First-principles data

Task: estimate the revTPSS result for Fe₂MoRu [P4/mmm] (remark: not the ground state; doubtful).
Answer: mean atomic volume 12.4 Å3/atom